Simulation summary

1. the reaction HCOOH* → COOH* + H* on Ru(0001) precovered with 1.3 dmpd per nm², 1.59 nm² cell, dmpd: 2,4-dimethylpentadienyl: rev-vdW-DF2 (remark: this method missed its lab check on clean surfaces' barriers; the saddle has no imaginary mode on a rigid slab; any barrier to entering the layer is left out) energy of the activated complex relative to the reactant in the gas phase -0.53 eV
2. reaction Mo(CH2CHCH2)Cp(CO)2* → MoCp(CO)2* + CH2CHCH2* on Mo(321) precovered with 10.8 H per nm², 1.67 nm² of surface per periodic cell: RPBE//rev-vdW-DF2 (remark: the top lies below the separated reactants or products) energy of the activated complex relative to the reactant in the gas phase 0.44 eV
3. Rh(hfac)(CO)$_2$* → Rh(hfac)(CO)* + CO* on Rh(111) at 7.6 O per nm² precoverage, 1.57 nm² cell, hfac: hexafluoroacetylacetonate: RPBE//rev-vdW-DF2 (remark: the layer has a lower arrangement that the search missed; the layer rearranges into a higher form than its reference, and a lower one may exist; the search may have missed a lower arrangement of the layer) energy of the activated complex relative to the reactant in the gas phase 1.01 eV, coverage-induced shift of the transition-state energy from its clean-surface value, both relative to the gas phase 1.15 eV
4. HCOOH* decomposition into HCO* and OH* on the Ir(111) surface carrying 3.1 acac groups per nm², 1.61 nm² cell, acac: acetylacetonate: RPBE//rev-vdW-DF2 (remark: the layer has a lower arrangement that the search missed; counts from the reactant's rearranged layer; the top may be too high, as its layer is in a higher form than the reactant's; the search may have missed a lower arrangement of the layer; any barrier to entering the layer is left out) energy of the activated complex relative to the reactant in the gas phase 1.99 eV